Relaxed structures from a DFT study of Zr(cyclo[CCHCHCHCH])Cp adsorbed on Al-terminated D023-ZrAl3(110)

They can include metastable forms and reference structures, such as a clean host or a free molecule. Learned potentials proposed many of the starting structures, and made any amorphous part.

A slab (Al110C10H9Zr31), relaxed in rev-vdW-DF2 with the first 80 atoms held:
160
Lattice="16.5987 0 0 -7.5872 14.7631 0 0 0 27.5" pbc="T T F"
Al 8.299 0 6
Al 15.389 0.738 6
Al 5.881 1.476 6
Al 12.971 2.215 6
Al 3.462 2.953 6
Al 10.552 3.691 6
Al 1.044 4.429 6
Al 8.134 5.167 6
Al -1.375 5.905 6
Al 5.715 6.643 6
Al -3.794 7.382 6
Al 3.296 8.12 6
Al 10.386 8.858 6
Al 0.878 9.596 6
Al 7.968 10.334 6
Al -1.541 11.072 6
Al 5.549 11.81 6
Al -3.959 12.549 6
Al 3.131 13.287 6
Al -6.378 14.025 6
Al 3.546 0.37 7.417
Zr 10.692 1.2 7.417
Zr 1.07 1.753 7.417
Al 8.216 2.583 7.417
Al -1.292 3.323 7.417
Zr 5.854 4.153 7.417
Zr 12.831 4.705 7.417
Al 3.379 5.535 7.417
Al 10.47 6.275 7.417
Zr 1.017 7.105 7.417
Zr 7.994 7.658 7.417
Al -1.458 8.488 7.417
Al 5.633 9.228 7.417
Zr -3.82 10.058 7.417
Zr 3.157 10.611 7.417
Al 10.303 11.441 7.417
Al 0.796 12.181 7.417
Zr 7.942 13.011 7.417
Zr -1.68 13.563 7.417
Al 5.466 14.393 7.417
Al 8.299 0 8.834
Al 15.389 0.738 8.834
Al 5.881 1.476 8.834
Al 12.971 2.215 8.834
Al 3.462 2.953 8.834
Al 10.552 3.691 8.834
Al 1.044 4.429 8.834
Al 8.134 5.167 8.834
Al -1.375 5.905 8.834
Al 5.715 6.643 8.834
Al -3.794 7.382 8.834
Al 3.296 8.12 8.834
Al 10.386 8.858 8.834
Al 0.878 9.596 8.834
Al 7.968 10.334 8.834
Al -1.541 11.072 8.834
Al 5.549 11.81 8.834
Al -3.959 12.549 8.834
Al 3.131 13.287 8.834
Al -6.378 14.025 8.834
Zr 3.488 0.276 10.25
Al 10.634 1.106 10.25
Al 1.127 1.846 10.25
Zr 8.273 2.676 10.25
Zr -1.349 3.229 10.25
Al 5.797 4.059 10.25
Al 12.889 4.799 10.25
Zr 3.436 5.629 10.25
Zr 10.413 6.182 10.25
Al 0.96 7.012 10.25
Al 8.051 7.752 10.25
Zr -1.401 8.582 10.25
Zr 5.576 9.134 10.25
Al -3.877 9.964 10.25
Al 3.214 10.704 10.25
Zr 10.36 11.534 10.25
Zr 0.738 12.087 10.25
Al 7.885 12.917 10.25
Al -1.623 13.657 10.25
Zr 5.523 14.487 10.25
Al 3.131 13.29 11.549
Al 8.296 0.003 11.574
Al 5.879 1.485 11.579
Al 3.462 2.953 11.587
Al 1.043 4.428 11.582
Al -1.373 5.903 11.579
Al -3.793 7.377 11.58
Al 10.378 8.862 11.571
Al 5.557 11.809 11.569
Al 12.977 2.211 11.712
Al 10.531 3.708 11.723
Al 8.147 5.165 11.725
Al 5.705 6.66 11.728
Al 3.321 8.114 11.725
Al 0.868 9.604 11.718
Al 7.968 10.345 11.697
Al -1.514 11.057 11.717
Al -3.953 12.545 11.667
Al -6.372 14.011 11.708
Al 15.354 0.758 11.763
Zr 10.671 1.201 13.043
Zr -3.819 10.031 13.038
Zr 3.17 10.635 13.041
Zr 7.919 13.007 13.035
Zr -1.664 13.582 13.038
Zr 1.064 1.75 13.058
Zr 5.843 4.149 13.055
Zr 12.838 4.712 13.054
Zr 1.017 7.093 13.052
Zr 8.008 7.681 13.071
Al 10.347 11.522 13.285
Al 5.49 14.476 13.327
Al 3.485 0.277 13.382
Al 8.257 2.667 13.409
Al -1.359 3.2 13.449
Al 3.427 5.62 13.424
Al 10.427 6.196 13.41
Al -1.4 8.558 13.409
Al 5.63 9.219 13.419
Al 0.741 12.097 13.401
Al 8.293 0.006 14.222
Al 5.874 1.484 14.228
Al 3.449 2.941 14.237
Al 1.035 4.41 14.227
Al -1.37 5.89 14.224
Al -3.781 7.375 14.23
Al 10.403 8.851 14.218
Al 5.587 11.866 14.241
Al 3.095 13.302 14.166
Al -3.895 12.507 14.446
Al 8.033 10.356 14.496
Al -1.518 11.056 14.55
Al 12.96 2.194 14.556
Al 10.539 3.7 14.56
Al 8.144 5.166 14.557
Al 5.705 6.68 14.556
Al 3.324 8.139 14.554
Al 0.887 9.601 14.55
Al -6.387 14.038 14.588
Al 15.34 0.672 14.695
H 4.547 11.49 16.115
H 10.576 11.146 16.296
C -6.394 13.363 16.428
Zr 7.84 12.706 16.501
H 4.875 14.154 16.58
C 5.337 11.956 16.715
C 10.196 11.995 16.862
C 5.373 13.332 17.094
H 0.486 0.438 17.52
C -6.974 14.12 17.507
H 6.234 10.128 17.669
C 6.127 11.209 17.652
C 9.621 11.918 18.154
C 6.176 13.438 18.249
C 6.601 12.124 18.615
C 9.289 13.237 18.56
H 9.481 11.01 18.739
H 6.403 14.36 18.779
H 7.181 11.866 19.495
H 8.851 13.521 19.514

A slab (Al110C10H9Zr31), relaxed in rev-vdW-DF2 with the first 80 atoms held:
160
Lattice="16.5987 0 0 -7.5872 14.7631 0 0 0 27.5" pbc="T T F"
Al 8.299 0 6
Al 15.389 0.738 6
Al 5.881 1.476 6
Al 12.971 2.215 6
Al 3.462 2.953 6
Al 10.552 3.691 6
Al 1.044 4.429 6
Al 8.134 5.167 6
Al -1.375 5.905 6
Al 5.715 6.643 6
Al -3.794 7.382 6
Al 3.296 8.12 6
Al 10.386 8.858 6
Al 0.878 9.596 6
Al 7.968 10.334 6
Al -1.541 11.072 6
Al 5.549 11.81 6
Al -3.959 12.549 6
Al 3.131 13.287 6
Al -6.378 14.025 6
Al 3.546 0.37 7.417
Zr 10.692 1.2 7.417
Zr 1.07 1.753 7.417
Al 8.216 2.583 7.417
Al -1.292 3.323 7.417
Zr 5.854 4.153 7.417
Zr 12.831 4.705 7.417
Al 3.379 5.535 7.417
Al 10.47 6.275 7.417
Zr 1.017 7.105 7.417
Zr 7.994 7.658 7.417
Al -1.458 8.488 7.417
Al 5.633 9.228 7.417
Zr -3.82 10.058 7.417
Zr 3.157 10.611 7.417
Al 10.303 11.441 7.417
Al 0.796 12.181 7.417
Zr 7.942 13.011 7.417
Zr -1.68 13.563 7.417
Al 5.466 14.393 7.417
Al 8.299 0 8.834
Al 15.389 0.738 8.834
Al 5.881 1.476 8.834
Al 12.971 2.215 8.834
Al 3.462 2.953 8.834
Al 10.552 3.691 8.834
Al 1.044 4.429 8.834
Al 8.134 5.167 8.834
Al -1.375 5.905 8.834
Al 5.715 6.643 8.834
Al -3.794 7.382 8.834
Al 3.296 8.12 8.834
Al 10.386 8.858 8.834
Al 0.878 9.596 8.834
Al 7.968 10.334 8.834
Al -1.541 11.072 8.834
Al 5.549 11.81 8.834
Al -3.959 12.549 8.834
Al 3.131 13.287 8.834
Al -6.378 14.025 8.834
Zr 3.488 0.276 10.25
Al 10.634 1.106 10.25
Al 1.127 1.846 10.25
Zr 8.273 2.676 10.25
Zr -1.349 3.229 10.25
Al 5.797 4.059 10.25
Al 12.889 4.799 10.25
Zr 3.436 5.629 10.25
Zr 10.413 6.182 10.25
Al 0.96 7.012 10.25
Al 8.051 7.752 10.25
Zr -1.401 8.582 10.25
Zr 5.576 9.134 10.25
Al -3.877 9.964 10.25
Al 3.214 10.704 10.25
Zr 10.36 11.534 10.25
Zr 0.738 12.087 10.25
Al 7.885 12.917 10.25
Al -1.623 13.657 10.25
Zr 5.523 14.487 10.25
Al 8.299 0.002 11.582
Al 5.88 1.477 11.587
Al 3.46 2.958 11.59
Al 1.041 4.434 11.586
Al -1.376 5.904 11.581
Al 12.799 7.38 11.582
Al 10.373 8.861 11.568
Al 5.547 11.811 11.586
Al 3.131 13.285 11.573
Al 15.378 0.749 11.723
Al 12.995 2.201 11.715
Al 10.55 3.694 11.708
Al 8.158 5.17 11.721
Al 5.722 6.648 11.685
Al 3.303 8.11 11.728
Al 0.862 9.614 11.719
Al 7.979 10.326 11.663
Al -1.527 11.064 11.723
Al -3.973 12.559 11.715
Al -6.362 14.02 11.72
Zr 10.695 1.174 13.04
Zr 12.855 4.711 13.042
Zr -3.837 10.046 13.044
Zr 7.943 13.01 13.044
Zr 1.085 1.773 13.055
Zr 5.873 4.191 13.075
Zr 1.002 7.113 13.055
Zr 7.97 7.643 13.146
Al 5.601 9.197 13.075
Zr 3.165 10.629 13.067
Zr -1.674 13.582 13.052
Al 3.386 5.611 13.343
Al 3.505 0.304 13.405
Al 8.272 2.629 13.373
Al -1.327 3.254 13.401
Al 10.418 6.156 13.396
Al -1.428 8.565 13.386
Al 10.33 11.507 13.42
Al 0.741 12.095 13.419
Al 5.522 14.469 13.419
Al 5.882 1.499 14.239
Al 3.478 2.961 14.245
Al 1.044 4.44 14.246
Al -1.372 5.912 14.23
Al 12.805 7.375 14.234
Al 10.409 8.859 14.197
Al 5.559 11.813 14.239
Al 3.129 13.287 14.214
Al 0.716 14.757 14.236
Al 7.945 10.346 14.394
Al 12.993 2.21 14.55
Al 10.572 3.662 14.504
Al -3.967 12.558 14.546
Al -6.364 14.021 14.548
Al 15.386 0.752 14.554
Al 5.566 6.606 14.607
Al 3.267 8.156 14.64
Al 0.831 9.586 14.553
Al -1.546 11.069 14.553
Al 8.151 5.036 14.681
Zr 5.62 9.262 15.913
H 8.731 7.564 16.14
C 7.938 6.857 16.373
C 6.526 7.172 16.401
C 8.148 5.548 16.923
C 5.906 5.991 16.955
H 5.267 12.326 16.994
H 4.833 5.871 17.119
H 3.043 10.798 17.074
H 9.11 5.134 17.225
C 6.876 5.026 17.273
C 4.025 10.514 17.443
C 5.204 11.303 17.361
H 6.691 4.047 17.712
C 6.273 10.564 17.95
C 4.358 9.292 18.085
H 7.298 10.907 18.059
H 3.67 8.479 18.303
C 5.744 9.327 18.406
H 6.302 8.539 18.904

A slab (Al110C10H9Zr31), relaxed in rev-vdW-DF2 with the first 80 atoms held:
160
Lattice="16.5987 0 0 -7.5872 14.7631 0 0 0 27.5" pbc="T T F"
Al 8.299 0 6
Al 15.389 0.738 6
Al 5.881 1.476 6
Al 12.971 2.215 6
Al 3.462 2.953 6
Al 10.552 3.691 6
Al 1.044 4.429 6
Al 8.134 5.167 6
Al -1.375 5.905 6
Al 5.715 6.643 6
Al -3.794 7.382 6
Al 3.296 8.12 6
Al 10.386 8.858 6
Al 0.878 9.596 6
Al 7.968 10.334 6
Al -1.541 11.072 6
Al 5.549 11.81 6
Al -3.959 12.549 6
Al 3.131 13.287 6
Al -6.378 14.025 6
Al 3.546 0.37 7.417
Zr 10.692 1.2 7.417
Zr 1.07 1.753 7.417
Al 8.216 2.583 7.417
Al -1.292 3.323 7.417
Zr 5.854 4.153 7.417
Zr 12.831 4.705 7.417
Al 3.379 5.535 7.417
Al 10.47 6.275 7.417
Zr 1.017 7.105 7.417
Zr 7.994 7.658 7.417
Al -1.458 8.488 7.417
Al 5.633 9.228 7.417
Zr -3.82 10.058 7.417
Zr 3.157 10.611 7.417
Al 10.303 11.441 7.417
Al 0.796 12.181 7.417
Zr 7.942 13.011 7.417
Zr -1.68 13.563 7.417
Al 5.466 14.393 7.417
Al 8.299 0 8.834
Al 15.389 0.738 8.834
Al 5.881 1.476 8.834
Al 12.971 2.215 8.834
Al 3.462 2.953 8.834
Al 10.552 3.691 8.834
Al 1.044 4.429 8.834
Al 8.134 5.167 8.834
Al -1.375 5.905 8.834
Al 5.715 6.643 8.834
Al -3.794 7.382 8.834
Al 3.296 8.12 8.834
Al 10.386 8.858 8.834
Al 0.878 9.596 8.834
Al 7.968 10.334 8.834
Al -1.541 11.072 8.834
Al 5.549 11.81 8.834
Al -3.959 12.549 8.834
Al 3.131 13.287 8.834
Al -6.378 14.025 8.834
Zr 3.488 0.276 10.25
Al 10.634 1.106 10.25
Al 1.127 1.846 10.25
Zr 8.273 2.676 10.25
Zr -1.349 3.229 10.25
Al 5.797 4.059 10.25
Al 12.889 4.799 10.25
Zr 3.436 5.629 10.25
Zr 10.413 6.182 10.25
Al 0.96 7.012 10.25
Al 8.051 7.752 10.25
Zr -1.401 8.582 10.25
Zr 5.576 9.134 10.25
Al -3.877 9.964 10.25
Al 3.214 10.704 10.25
Zr 10.36 11.534 10.25
Zr 0.738 12.087 10.25
Al 7.885 12.917 10.25
Al -1.623 13.657 10.25
Zr 5.523 14.487 10.25
Al 10.389 8.853 11.546
Al 8.305 0 11.586
Al 5.884 1.479 11.581
Al 3.465 2.952 11.581
Al 1.042 4.425 11.584
Al -1.377 5.912 11.565
Al 7.967 10.335 11.577
Al 5.546 11.813 11.582
Al 3.132 13.286 11.59
Al 15.375 0.748 11.723
Al 12.989 2.21 11.726
Al 10.546 3.707 11.729
Al 8.158 5.162 11.724
Al 5.7 6.656 11.722
Al 12.798 7.386 11.678
Al 3.304 8.118 11.727
Al 0.841 9.612 11.723
Al -1.545 11.066 11.663
Al -6.367 14.018 11.716
Al -3.989 12.569 11.759
Zr 1.011 7.096 13.05
Zr -3.837 10.038 13.016
Zr -1.665 13.574 13.039
Zr 10.685 1.188 13.053
Zr 1.086 1.751 13.057
Zr 5.856 4.145 13.051
Zr 12.855 4.729 13.074
Zr 8.008 7.677 13.055
Zr 3.134 10.615 13.08
Zr 7.934 13.003 13.054
Al -1.459 8.475 13.184
Al 0.747 12.114 13.326
Al 3.503 0.262 13.436
Al 8.27 2.667 13.41
Al -1.333 3.225 13.407
Al 3.433 5.613 13.409
Al 10.469 6.255 13.424
Al 5.575 9.146 13.416
Al 10.362 11.536 13.354
Al 5.511 14.47 13.409
Al 8.299 0.007 14.242
Al 5.883 1.469 14.226
Al 3.473 2.947 14.227
Al 1.059 4.424 14.228
Al -1.346 5.86 14.215
Al 10.418 8.908 14.176
Al 7.963 10.337 14.218
Al 5.537 11.808 14.228
Al 3.13 13.291 14.247
Al -1.613 11.079 14.409
Al -3.727 7.408 14.482
Al 15.381 0.738 14.56
Al 12.98 2.21 14.554
Al 10.55 3.719 14.557
Al 8.165 5.176 14.555
Al 5.716 6.647 14.554
Al 3.298 8.104 14.571
Al 0.83 9.585 14.617
Al -6.358 14.004 14.567
Al -3.942 12.51 14.707
C -0.756 9.95 16.013
H -0.935 7.712 16.271
H 10.044 8.485 16.435
Zr -3.373 9.796 16.412
H 10.231 11.195 16.47
C -1.13 8.702 16.673
H -0.903 12.055 16.849
C 10.756 9.086 17.007
C -1.075 10.987 16.989
C 10.803 10.497 17.08
C 11.65 8.547 17.976
C -1.577 8.982 17.98
C -4.882 10.85 18.112
H 11.797 7.491 18.188
C -1.578 10.392 18.161
H -4.652 11.862 18.437
H -1.86 8.239 18.723
C -4.402 9.643 18.693
H -1.888 10.93 19.054
H -3.745 9.569 19.553

A slab (Al110C10H9Zr31), relaxed in rev-vdW-DF2 with the first 80 atoms held:
160
Lattice="16.5987 0 0 -7.5872 14.7631 0 0 0 27.5" pbc="T T F"
Al 8.299 0 6
Al 15.389 0.738 6
Al 5.881 1.476 6
Al 12.971 2.215 6
Al 3.462 2.953 6
Al 10.552 3.691 6
Al 1.044 4.429 6
Al 8.134 5.167 6
Al -1.375 5.905 6
Al 5.715 6.643 6
Al -3.794 7.382 6
Al 3.296 8.12 6
Al 10.386 8.858 6
Al 0.878 9.596 6
Al 7.968 10.334 6
Al -1.541 11.072 6
Al 5.549 11.81 6
Al -3.959 12.549 6
Al 3.131 13.287 6
Al -6.378 14.025 6
Al 3.546 0.37 7.417
Zr 10.692 1.2 7.417
Zr 1.07 1.753 7.417
Al 8.216 2.583 7.417
Al -1.292 3.323 7.417
Zr 5.854 4.153 7.417
Zr 12.831 4.705 7.417
Al 3.379 5.535 7.417
Al 10.47 6.275 7.417
Zr 1.017 7.105 7.417
Zr 7.994 7.658 7.417
Al -1.458 8.488 7.417
Al 5.633 9.228 7.417
Zr -3.82 10.058 7.417
Zr 3.157 10.611 7.417
Al 10.303 11.441 7.417
Al 0.796 12.181 7.417
Zr 7.942 13.011 7.417
Zr -1.68 13.563 7.417
Al 5.466 14.393 7.417
Al 8.299 0 8.834
Al 15.389 0.738 8.834
Al 5.881 1.476 8.834
Al 12.971 2.215 8.834
Al 3.462 2.953 8.834
Al 10.552 3.691 8.834
Al 1.044 4.429 8.834
Al 8.134 5.167 8.834
Al -1.375 5.905 8.834
Al 5.715 6.643 8.834
Al -3.794 7.382 8.834
Al 3.296 8.12 8.834
Al 10.386 8.858 8.834
Al 0.878 9.596 8.834
Al 7.968 10.334 8.834
Al -1.541 11.072 8.834
Al 5.549 11.81 8.834
Al -3.959 12.549 8.834
Al 3.131 13.287 8.834
Al -6.378 14.025 8.834
Zr 3.488 0.276 10.25
Al 10.634 1.106 10.25
Al 1.127 1.846 10.25
Zr 8.273 2.676 10.25
Zr -1.349 3.229 10.25
Al 5.797 4.059 10.25
Al 12.889 4.799 10.25
Zr 3.436 5.629 10.25
Zr 10.413 6.182 10.25
Al 0.96 7.012 10.25
Al 8.051 7.752 10.25
Zr -1.401 8.582 10.25
Zr 5.576 9.134 10.25
Al -3.877 9.964 10.25
Al 3.214 10.704 10.25
Zr 10.36 11.534 10.25
Zr 0.738 12.087 10.25
Al 7.885 12.917 10.25
Al -1.623 13.657 10.25
Zr 5.523 14.487 10.25
Al 1.049 4.429 11.546
Al 8.302 0.003 11.584
Al 5.874 1.475 11.565
Al -1.376 5.906 11.577
Al 12.801 7.384 11.582
Al 10.387 8.857 11.59
Al 7.971 10.329 11.586
Al 5.548 11.807 11.581
Al 3.133 13.284 11.581
Al 12.982 2.208 11.716
Al 3.455 2.956 11.678
Al 10.537 3.699 11.723
Al 8.146 5.153 11.725
Al 5.698 6.642 11.729
Al 3.312 8.1 11.724
Al 0.86 9.604 11.722
Al -1.535 11.066 11.726
Al -3.99 12.574 11.723
Al -6.373 14.031 11.663
Al 15.358 0.755 11.759
Zr 1.08 1.777 13.016
Zr 7.939 12.992 13.04
Zr -1.675 13.573 13.05
Zr 10.701 1.186 13.057
Zr 5.844 4.121 13.074
Zr 12.835 4.715 13.054
Zr 1.007 7.083 13.055
Zr 8.002 7.669 13.053
Zr -3.834 10.075 13.08
Zr 3.165 10.613 13.051
Al 3.557 0.375 13.184
Al 10.34 11.513 13.326
Al 8.284 2.664 13.407
Al -1.349 3.227 13.355
Al 3.397 5.545 13.424
Al 10.423 6.199 13.409
Al -1.412 8.576 13.416
Al 5.582 9.141 13.41
Al 0.751 12.096 13.409
Al 5.543 14.48 13.436
Al 5.935 1.471 14.215
Al 1.014 4.378 14.176
Al -1.379 5.907 14.218
Al -3.796 7.394 14.228
Al 10.383 8.856 14.247
Al 7.962 10.331 14.242
Al 5.557 11.812 14.226
Al 3.141 13.28 14.227
Al 0.724 14.751 14.228
Al -6.417 14.085 14.41
Al 3.471 2.881 14.482
Al 12.999 2.206 14.567
Al 10.549 3.698 14.56
Al 8.142 5.161 14.554
Al 5.689 6.632 14.557
Al 3.303 8.088 14.555
Al 0.876 9.594 14.553
Al -1.526 11.077 14.571
Al -3.972 12.595 14.616
Al 15.433 0.74 14.707
C -5.02 13.837 16.013
H 4.48 0.253 16.267
Zr 1.514 1.474 16.412
H 1.218 4.905 16.431
H -1.102 3.493 16.481
C -4.077 14.74 16.672
H 9.64 13.009 16.853
C 1.015 3.996 17.004
C -6.086 13.648 16.991
C -0.216 3.307 17.087
C 3.059 0.246 17.979
C 1.911 3.451 17.968
C -0.103 2.335 18.12
H 2.918 3.806 18.173
C -5.784 14.368 18.162
H 15.704 1.668 18.451
H 3.593 0.836 18.721
C 1.193 2.465 18.692
H -6.402 14.4 19.057
H 1.566 1.917 19.551
